DFT results

[DFT-r2SCAN] Cs3AgF4 [Immm], neutral Cs vacancy (6-fold site), 32-atom cell: total spin moment per cell = 1 Bohr magnetons, highest spin moment of any atom = 0.195 Bohr magnetons
[r2SCAN+D3(BJ)-ATM] Zn₃Cd₂SSe₄ [C2, no. 5], Mg-on-Zn substitution (next to 1 S and 3 Se), 1 out of 9 (remark: doubtful: it includes the strain energy of another functional's geometry): energy of substitution = -1.26 eV
[DFT-r2SCAN] A15 Nb3Al [Pm-3n], Au substituting for Nb, 1 in 24: density of states within about 0.4 eV of the Fermi energy = 0.974 states/eV per atom
[DD-PBE0] Ti₂ZrBa₃O₉ [Amm2, no. 38], neutral O-site vacancy (next to 2 Ti), 30 atoms per supercell: computed largest eigenvalue gap in the neighborhood of the Fermi level = 2.972 eV, computed ε(lowest unoccupied) − ε(highest occupied) = 0.925 eV
[N12] RuBa₂LiO₆ [R-3m, no. 166]: density of states within about 0.4 eV of the Fermi energy = 0.514 states/eV per atom, spin polarization ratio near the Fermi energy = 31.53 %, highest spin moment of any atom = 0.623 Bohr magnetons
[SCAN] Hf2Se3 [R-3]: density of states within about 0.4 eV of the Fermi energy = 0.389 states/eV per atom
[DFT-PBEsol] Al₄CuNi₃ [Im-3m, no. 229], Cd-on-Al substitution, 1 out of 16 (remark: doubtful): energy of substitution = 1.47 eV
[SG4] Ru₂LaGeP (100) [I4mm, no. 107], d_slab = 8.3 Å: density of states within about 0.2 eV of the Fermi energy = 0.570 states/eV per atom
[DFT-r2SCAN] Ca2LaZn2Ga2 [R-3m], (11-20) surface, 4.4 Å film: specific surface energy = 0.95 J/m^2
[DFT-r2SCAN] monoclinic ScOF (010), d_slab = 5.1 Å: ionisation energy = 3.97 eV
[DFT-HSE06] InCu₂BaS₄ [I-42m, no. 121], neutral Ba-site vacancy, 32-atom cell, chemical potentials of the pure elements (remark: doubtful: it includes the strain energy of another functional's geometry): defect formation enthalpy ΔH_f = 6.96 eV
[DFT-r2SCAN] RuPtAl4 [R-3m], (11-20) surface, 4.1 Å film: density of states within about 0.2 eV of the Fermi energy = 0.611 states/eV per atom